Compound	System	Functional	Remark	Result
•Si≡Si3 defect near the HfO2/Si(001) interface	0.6 Å into the Si from interface 1, the upper (001) face of Si against HfO2, total charge 0, reaction: Si-F + H2O → Si-OH + HF	HISS	one path at one site in one model; the bonds that change differ from those named; an end point may not be fully relaxed; more than one step, with one saddle converged; the path dips below its end; not checked against measurements	activation energy for the reverse reaction, Ea,r 0.47 eV
fluorine-terminated silicon (110) with one Si-F bond per top-layer atom	etch step (*Si)(*SiF)2SiF + Cl(g) → (*Si)(*SiF)SiClF + *SiF• (Cl• breaking the Si-Si chain bond), lateral cell size: 1.25 nm²	HSE06-D3(BJ)//r2SCAN+rVV10	this method missed its lab check on barriers; a barrierless path may exist; a lower path may exist; any barrier to the etchant's arrival is left out; other bonds change too; semilocal DFT tends to lower or remove radicals' barriers; the saddle covers only a later part of the step; the saddle covers only part of the step; the saddle may be that of another motion	ΔE‡_rev 1.25 eV
amorphous SiO2 with a surface OH density of 4.1 nm⁻²	etch step (*O)2SiF2 + HCl(g) + NH3(g) → (*O)SiClF2 + *OH + NH3(g) (HCl breaking the Si-O back bond, with NH3 as the proton's relay; once the site has reacted with 1 HF), at the Si atom initially bonded to two F (1.57, 1.58 Å) and two O (1.60, 1.61 Å), 1.61 Å bond cleaved, 1.45 nm² surface cell	RPBE//r2SCAN+rVV10	r2SCAN+rVV10 missed its lab check on barriers; a higher saddle may lie on the way; one patch of a glass that a learned potential made; one site of one small amorphous model; the product is barely a minimum; the saddle covers only a later part of the step; the saddle covers only part of the step; the surface is metastable, as it has a lower form	E(TS) − E(adsorbed products) 0.14 eV
O vacancy near the interface of SiO2 on Si0.5Ge0.5(001) at the in-plane lattice constant of Si	0.9 Å into the Si0.5Ge0.5 from interface 1, total charge 0, reaction: Si-Si + HF → Si-F + H-Si	HISS	one path at one site in one model; not checked against measurements	activation energy for the reverse reaction, Ea,r 2.69 eV
GaN(0001) with 0.75 ML Cl (relative to top-layer Ga)	etch step *GaCl2 + *N + HF(g) + H2O(g) → *GaCl2-F + *N-H + H2O(g), where F is shared with Ga (HF splitting its H-F bond over GaCl2 and N, with H2O as the proton's relay), in-plane supercell area: 1.05 nm2	rev-vdW-DF2//r2SCAN+rVV10	not checked against measurements; a higher saddle may lie on the way; other bonds change too; the polar slab has an unscreened field; the product isn't quite the equation's; the saddle covers only a later part of the step; the saddle covers only part of the step	reverse reaction barrier with the products still adsorbed 1.30 eV
Si dangling bond backed by two O and one Si near the SiO2/Si(111) interface	1.4 Å into the amorphous SiO2 from interface 1, total charge 0, reaction: Si• + H2O → Si-OH + H	HISS	one path at one site in one model; the bonds that change differ from those named; the released atom ends up bonded, not free; an end point may not be fully relaxed; the path dips below its end; only one step of a longer route, starting from an intermediate; not checked against measurements	activation energy for the reverse reaction, Ea,r 0.77 eV
dangling bond on an As atom bonded to two Ga and one As, near the interface of Al2O3 deposited on the As-terminated GaAs(001) surface	1.2 Å into the GaAs from interface 1, the upper As-terminated (001) face of GaAs against Al2O3, total charge 0, reaction: As• + HF → As-F + H	LC-ωPBE	one path at one site in one model; the dangling bond's spin starts on another atom; the released atom ends up bonded, not free; an end point may not be fully relaxed; more than one step, with one saddle converged; the path dips below its end; not checked against measurements	activation energy for the reverse reaction, Ea,r 1.19 eV
amorphous HfO2 with 6.7 OH/nm²	reaction O-AlMe2* + H2O → O-AlMe(OH)* + CH4 (co-reactant's ligand exchange; following O-H* + AlMe3 → O-AlMe2* + CH4; the grafted Al is bonded to one O and one OH of the surface), 1.19 nm² simulation cell	HSE06-D3(BJ)//r2SCAN+rVV10	r2SCAN+rVV10 missed its lab check on barriers; a higher saddle may lie on the way; one patch of a glass that a learned potential made; other bonds change too; the barrier may be largely the molecule's release from another site	backward barrier, largest climb from a minimum to a saddle 1.25 eV
Si dangling bond with three Si back-bonds near the SiO2/Si0.75Ge0.25(001) interface, the Si0.75Ge0.25 strained to Si	0.8 Å into the Si0.75Ge0.25 from interface 2, total charge +1, reaction: Si-H → bare Si + H on a nearby anion	r²SCAN	one path at one site in one model; the same calculation in HSE06 missed its lab check	activation energy for the reverse reaction, Ea,r 0.00 eV
bare α-Al2O3(0001)	ligand transfer O* + BF3 → O-BF2* + F*, which hands F to a top Al atom (originally bonded to 3 O), 1.37 nm² cell	ωB97M-V//r2SCAN+rVV10	not checked against measurements; other bonds change too	backward reaction barrier 0.83 eV
near-interface Ga dangling bond backed by three N, SiO2 on the polar faces of Al0.25Ga0.75N	0.6 Å into the Al0.25Ga0.75N from interface 1, the metal face, (0001), of Al0.25Ga0.75N against SiO2, total charge 0, reaction: Ga• + H2O → Ga-OH + H	r2SCAN+rVV10	one path at one site in one model; the released atom ends up bonded, not free; more than one step, with one saddle converged; the products have a lower arrangement; not checked against measurements	activation energy for the reverse reaction, Ea,r 0.04 eV
Cl/Si0.5Ge0.5(100)-(2×1) at a coverage of one Cl on each dimer atom	etch step (*Si)GeCl3 + *Si-Cl → *Si-*Si + GeCl4(g), where the two that stay were already bonded before the step (GeCl4 leaving, with a neighbour's Cl; once the site has reacted with 2 HCl), Ge site with initial Ge-Cl bond lengths of 2.15, 2.16 and 2.16 Å and Ge-Si of 2.45 Å, cleavage of the 2.45 Å bond, 1.22 nm² surface cell	RPBE//r2SCAN+rVV10	r2SCAN+rVV10 missed its lab check on barriers; a higher saddle may lie on the way; includes the strain of a crowded layer; may include the relief of strain in an etched pit; one random arrangement of the alloy; the saddle covers only part of the step	E(TS) − E(adsorbed products) 0.07 eV
intact In–O bond close to the Al2O3/In0.5Ga0.5As(001) interface with cation termination	0.5 Å into the amorphous Al2O3 from interface 1, the upper cation-terminated (001) face of In0.5Ga0.5As against Al2O3, total charge 0, reaction: In-O + H2O → In-OH + H-O	r2SCAN+rVV10	one path at one site in one model; the products have a lower arrangement; not checked against measurements	activation energy for the reverse reaction, Ea,r 0.65 eV; reaction energy ΔEr (EFS − EIS) -0.18 eV
β-Si3N4(0001) surface with 6.0 Cl atoms and 6.0 NH groups per nm²	etch step (*N)2SiCl2 + HF(g) → (*N)SiCl2F + *NH (HF breaking the Si-N back bond; once the site has reacted with 1 HCl; the site also has a dative bond to *NH2), lateral cell size: 1.50 nm²	HSE06-D3(BJ)//r2SCAN+rVV10 with a ωB97M-V cluster correction	r2SCAN+rVV10 missed its lab check on barriers; a barrierless path may exist; includes the relief of any strain from the step before; other bonds change too	ΔE‡_rev 2.47 eV
anatase TiO2(001) with a terminal hydroxyl coverage of 4.7 OH/nm²	reaction O-H* + SiMe3(NMe2) → O-SiMe3* + HNMe2 (first ligand exchange), 1.28 nm² simulation cell	HSE06-D3(BJ)//r2SCAN+rVV10	r2SCAN+rVV10 missed its lab check on barriers; a barrierless path may exist; a higher saddle may lie on the way; a lower path may exist; the saddle covers only a later part of the step; the saddle covers only part of the step	reverse activation barrier measured from the adsorbed final state 1.12 eV
Ge(111), with one H on each top Ge atom	etch step (*Ge)GeF3 + HF(g) + HF(g) → *GeH + GeF4(g) + HF(g) (HF breaking the last Ge-Ge back bond, with a second HF as the proton's relay; once the site has reacted with 2 HF), 1.25 nm² cell	RPBE//r2SCAN+rVV10	r2SCAN+rVV10 missed its lab check on barriers; may include the relief of strain in an etched pit; other bonds change too	E(TS) − E(adsorbed products) 1.11 eV
O vacancy near the interface of orthorhombic HfO2(100) on amorphous SiO2	1.9 Å into the amorphous SiO2 from interface 1, total charge 0, reaction: Si-Si + H2 → Si-H + H-Si	RPBE	one path at one site in one model; may include a change elsewhere in the stack; the products have a lower arrangement; not checked against measurements	activation energy for the reverse reaction, Ea,r 1.78 eV; reaction energy ΔEr (EFS − EIS) 0.72 eV
amorphous Si2N2O with 1.7 NH2, 3.4 OH and 3.4 NH per nm²	reaction NH2* + H2S → SH* + NH3 (surface group's replacement), computational cell spanning 1.18 nm^2	HSE06-D3(BJ)//r2SCAN+rVV10	not checked against measurements; a higher saddle may lie on the way; its edge-sharing tetrahedra may be unusually reactive; one patch of a glass that a learned potential made; the by-product is still bonded	E(TS) − E(adsorbed products) 0.19 eV
biaxially strained Cl-covered Si(001)-(2×1), ε = +3.0%	reaction C (second layer) + Si (top layer) → C (top layer) + Si (second layer) (direct exchange between the top two layers; the two bonded atoms swap places directly, with no adatom or vacancy to help), 2.51 nm² simulation cell	HSE06-D3(BJ)//r2SCAN+rVV10	not checked against measurements	backward barrier, largest climb from a minimum to a saddle 1.35 eV
bare MgO(100) surface	ligand transfer O* + PF5 → O-PF4* + F*, which hands F to a top Mg atom (originally bonded to 5 O), in-plane supercell area: 1.41 nm2	r2SCAN+rVV10	not checked against measurements; a higher saddle may lie on the way; a lower path may exist; includes a rearrangement of the surface; the saddle covers only part of the step; the saddle may be that of another motion	backward reaction barrier 0.24 eV
5-coordinated surface site of GaF3 (01-12)	ligand transfer F* + SiCl4 → Cl* + SiFCl3, which hands Cl to a top Ga atom (originally bonded to 5 F; already with 1 Cl in place of as many F), in-plane supercell area: 2.01 nm2	rev-vdW-DF2//r2SCAN+rVV10	r2SCAN+rVV10 missed its lab check on barriers; a higher saddle may lie on the way; other bonds change too; the saddle covers only a later part of the step; the saddle covers only part of the step	reverse reaction barrier with the products still adsorbed 0.46 eV